First-principles data

r²SCAN predicts that GaN (P63mc) with Be on 1.39% of the Ga sites (6.1×10²⁰ cm⁻³) (periodic array of neutral dopants, at the undoped r2SCAN lattice, no spin-orbit coupling) (remark: the same calculation in HSE06 missed its lab check) has a calculated dopant-induced band-gap change ΔE$_{g}$ between host-derived band edges of -0.009 eV.
ωB97M-V//ωB97X-D3(BJ) gives the gas-phase dissociative electron attachment e⁻ + RuCpH → RuCp⁻ + H (remark: not checked against measurements; a ground state's spin is unsure) a reaction threshold energy from thermochemistry at 0 K of 2.68 eV.
a collision-limit estimate on ωB97M-V//PBE0-D3(BJ) gives the gas-phase reaction LaEtCl2 → LaCl2 + Et (remark: not checked against measurements) an upper bound on log10(k∞/s⁻¹) at 200 °C of -11.8, an upper bound on log10(k∞/s⁻¹) at 300 °C of -6.4 and an upper bound on log10(k∞/s⁻¹) at 400 °C of -2.6.
r²SCAN predicts that an O vacancy with one H inside, in amorphous GaZnO (cation ratio Ga:Zn = 1:5) (H bound to a pair of Zn atoms at distances of 1.64 and 2.25 Å, q = 0, no O closer to H than the one at 2.83 Å) (remark: a learned potential made the glass) has a Q$_{B}$(H) of -0.42 e.
r2SCAN+rVV10 predicts that Zn(C2H5)2 on bare Rh(111) (coverage 1.01 per nm², reacted: split into ZnC2H5 (on Rh) and C2H5 (on Rh), 1 Zn-C bond opened) has a net atomic (Bader) charge on the original adsorbate atoms of 0.14 e and a ΔΦ of -0.61 eV.
rev-vdW-DF2 gives chain-C6 adsorbed on Al-terminated θ-CuAl2(001) (chain-C6: a chain of bare carbon atoms) a Bader net charge Q$_{ads}$ of -4.12 e, a change in work function due to adsorption of one adsorbate per 1.46 nm² of 0.37 eV and a largest harmonic frequency of the adsorbed species of 1901 cm-1.
r²SCAN gives polar orthorhombic HfO$_{2}$ (space group 29) with cation-site Al at 6.25% and compensating O vacancies on 1.56% of the O sublattice ((111)-oriented film at -2% epitaxial strain, biaxial, one Hf$_{30}$Al$_{2}$O$_{63}$ special quasirandom structure, uniform switching in which polar layers become spacers and vice versa) (remark: the same calculation in r2SCAN+rVV10 missed its lab check; the polar phase is strongly distorted; the saddle didn't fully converge; real films switch at far lower fields) an E$_{c}$,int from the path's maximum slope, forward direction of 5.4 MV/cm and an intrinsic coercive field for backward switching, from the steepest slope of the energy path of 2.8 MV/cm.
HSE06 on r2SCAN geometries predicts that an O atom (bonded to 1 Ga and 3 Zn; 2.73 Å from the defect) at an O vacancy holding one H (charge -1; as H on metal; the missing O was bonded to 1 In and 2 Zn; nearest metals Zn at 1.6 Å, Zn at 1.9 Å, In at 2.0 Å, Zn at 3.0 Å and Zn at 3.1 Å) in In-Ga-Zn oxide (amorphous, 1:1:2 metal atomic ratio) (remark: such values missed their lab check; a learned potential made the glass; it may ionize in a larger cell; metals trap two of the electrons, and in HSE06 such forms are almost never as stable as charge +1) has a ¹⁷O quadrupolar coupling constant C_Q of 2.99 MHz.
PBE0-D3(BJ)//ωB97X-D3(BJ) predicts that the gas-phase dissociative ionization e⁻ + TaCl2(OEt) → TaCl(OEt) + Cl⁺ + 2 e⁻ (remark: not checked against measurements; a ground state's spin is unsure) has a reaction threshold energy from thermochemistry at 0 K of 17.73 eV.
CCSD(T)//PBE0-D3(BJ) predicts that the gas-phase reaction CH2CHCHCCCH2 → CH2CHCCCCH2 + H has a reaction enthalpy at 298 K of 374.3 kJ/mol.
r2SCAN (VASP) predicts that body-centered tetragonal indium metal (remark: not checked against measurements) has a total Fermi surface area, summed over both spins of 41.1 Å⁻², a ⟨v$_{F}$⟩ of 17.2 ×10⁵ m/s and an electronic density of states at the Fermi energy, N(E$_{F}$) of 0.400 states/(eV atom).
ωB97M-V//ωB97X-D3(BJ) gives gaseous GeMe2(OH)2 (name: dihydroxydimethylgermane) (remark: not checked against measurements) a vertical ionization energy of 10.47 eV and an adiabatic ionization energy of 9.56 eV.
B2GP-PLYP-D3(BJ)//ωB97X-D3(BJ) predicts that the gas-phase dissociative ionization e⁻ + MoCpH(CO)3 → MoCp(CO)3⁺ + H + 2 e⁻ (remark: not checked against measurements) has a reaction threshold energy from thermochemistry at 0 K of 10.15 eV.
scalar-relativistic LDA gives an isolated pair of neutral Na and Ag atoms (lowest electronic state found, classical scattering by the repulsive part of the potential, by centre-of-mass energy) (remark: not checked against measurements) a σ$_{m}$ at 100 eV of 3.48 Å², a σ$_{m}$ at 300 eV of 2.05 Å², a σ$_{m}$ at 1000 eV of 1.01 Å² and a σ$_{m}$ at 3000 eV of 0.480 Å².
a mean-field microkinetic model on RPBE//rev-vdW-DF2 (worse than guessing on published processes) gives thermal ALD of Ru on Ru(0001) from Ru3(CO)12, then H2 (doses: 10 Pa for 2 s then 100 Pa for 10 s, with 5 s purges) (remark: this model missed its lab check; the model has no sink for the precursor's carbon, so any that stays limits growth; unlimited, CVD-like growth from an endless supply of gas) a net growth per cycle of ruthenium at a deposition temperature of 100 °C of 1200 atoms/nm², a net growth per cycle of ruthenium at a deposition temperature of 200 °C of 140000 atoms/nm², a net growth per cycle of ruthenium at a deposition temperature of 300 °C of 150000 atoms/nm² and a net growth per cycle of ruthenium at a deposition temperature of 400 °C of 140000 atoms/nm².
HSE06 predicts that interstitial H near the interface of HfO2/SiO2 on Si0.75Ge0.25(001) strained to Si (1.6 Å into the amorphous SiO2 from interface 4, the lower (001) face of Si0.75Ge0.25 against SiO2, bonded to 1 O at charge +1, bonded to 1 Si at charge -1, Fermi level at the VBM of Si0.75Ge0.25, against H2 molecules) (remark: one site in one model; not checked against measurements) has a defect formation energy in charge state +1 of 0.91 eV.